First-principles data

Task: estimate the r2SCAN meta-GGA result for In$_2$Cu$_2$La in I4/mmm, no. 139.
Answer: K$_0$ 80 GPa

Task: estimate the r2SCAN meta-GGA result for Zn$_4$MoTi in F-43m, no. 216.
Answer: lightness in the CIE L*a*b* color space 80, CIELAB a* 1, CIE b* 0.00 and C* (CIELAB color) 1